With GGA-PBEsol, we obtain for pre-perovskite lead titanium oxide [I4/m] a hole effective mass (harmonic mean over directions) of 1.143 m_e. Calculations on rhombohedral MnGeF4 [R-3m] with r2SCAN-L yield a max. atomic spin moment ms of 4.640 μ_B. Calculations on Zr3NbMg2C2 [P3m1] (P3m1 order with 17% unlike pairs) with r2SCAN+SOC yield a mean atomic volume of 18 Å³ per atom. Calculations on trigonal Mn2Ni3Zn [P-3m1] with PBEsol+DMFT yield a maximum PM-phase persistent d-shell moment of 3.606 μ_B and a highest instantaneous on-site magnetic moment of the d electrons of 3.742 μ_B. Calculations on cubic Mn6Ga2C [Fm-3m] with r²SCAN yield a DOS within ~0.2 eV of EF of 0.605 states/eV per atom, a DOS spin polarization near EF of -59.52 % and a max. atomic spin moment ms of 2.910 μ_B. With LAK, we obtain for Ag2AuSn [P3m1] (on the lattice of Ag2CuSn) (remark: doubtful) an average Fermi velocity of 9.683 10⁵ m/s. With GGA-PBEsol, we obtain for orthorhombic La4PtCu2Pd [Pmm2] a mean atomic volume of 24 Å³ per atom. Calculations on tetragonal Y8AsP3Sb4 [I4/mmm] with PBEsol+SOC yield a DOS within ~0.4 eV of EF of 0.142 states/eV per atom. Calculations on Hf4Pd7Ge6 [Im-3m] (at 2.5 GPa) with r²SCAN yield a lattice parameter along the a axis of 8.197 Å, a mass per unit volume of 11.42 g/cc, a mean nearest-neighbour (NN) spacing of 2.634 Å and a mean first-shell distance at the Pd site of 2.772 Å. With GGA-PBEsol, we obtain for orthorhombic PtNi5Si6 [Pmm2] a mean atomic volume of 12 Å³ per atom. With PET-MAD-S 1.6 (machine-learned potential), we obtain for tetragonal Rb2GeBr4 [I4/mmm] a mean atomic volume of 37 Å³ per atom. With PET-OMat-S (machine-learned potential), we obtain for tetragonal MnFe2In3 [P4/mmm] (remark: not the ground state) a bulk elastic modulus of 74 GPa. With MACE-MPA-0 (machine-learned potential), we obtain for tetragonal BeCu2SiTe4 [I-42m] a c44 of 31.11 GPa, an isotropic Poisson ratio (VRH) of 0.305, an aggregate compressional wave velocity VP of 4.015 km s⁻¹, a polycrystalline transverse sound velocity of 2.124 km s⁻¹ and a Debye characteristic temperature from elastic data of 239.4 K. With r²SCAN, we obtain for orthorhombic AlIn2Ga2N5 [Immm] a mass per unit volume of 7.292 g/cc, a mean nearest-neighbour (NN) spacing of 2.128 Å, a lattice parameter along the a axis of 3.090 Å, a unit-cell edge length b of 4.422 Å, a cell parameter along the c axis of 15.53 Å and a mean bond length between the Al site and its 6 nearest neighbours of 2.158 Å. With MACE-MPA-0 (machine-learned potential), we obtain for Ti3IrCo2 [P-3m1] (+2% uniaxial strain along [1-100]) a mean atomic volume of 14 Å³ per atom. Calculations on tetragonal Mn2FeAl3 [P4/mmm] with BEEF-vdW yield a DOS within ~0.4 eV of EF of 0.822 states/eV per atom and a max. atomic spin moment ms of 2.106 μ_B. With GGA-PBEsol, we obtain for monoclinic Al2Sn2O7 [C2/c] a formation energy of -2.2 eV per atom. Calculations on hexagonal CoPtCu6 [P-6m2] with GGA-PBEsol yield a polycrystalline transverse sound velocity of 2.237 km s⁻¹ and a Debye characteristic temperature from elastic data of 329.4 K. Calculations on rhombohedral dibismuth tritelluride (+2.4% axial strain along [0001] at fixed cross-section) with HISS yield a theoretical E_gap of 1.1 eV. In experiments on unstrained Bi2Te3 (tetradymite-type, R-3m), the band gap is 0.13 eV (300 K). Calculations on Mg3P2O8 [Cmce] (+2% biaxial strain in the (001) plane) with r²SCAN yield a longest P bond length in the first coordination shell of 1.587 Å and a strain perpendicular to the (001) plane of -1.307 %. Calculations on tetragonal NbNi6Si [P4/mmm] with PET-OMat-S (machine-learned potential) yield a formation energy of -0.3 eV per atom. Calculations on YPd2In3 [P6/mmm] with PET-OMAD-S (machine-learned potential) yield a formation energy of -0.6 eV per atom. With PET-OMat-S (machine-learned potential), we obtain for trigonal SnMg5Se4Te2 [P3m1] a formation energy of -0.9 eV per atom. Calculations on Ba3SSe2 [Immm] (+1.5% shear strain between [001] and [100]) with r²SCAN yield a hole effective mass (harmonic mean over directions) of 0.565 m_e, an E_strain of 0.950 meV atom⁻¹ and a shear stress component of 0.572 GPa.